{"compound": "MoVP₂I₂", "space_group": "#187", "system": "under an applied pressure of 1.5 GPa", "method": "DFT-LDA", "remark": "doubtful", "volume [Å³/atom]": 20.4}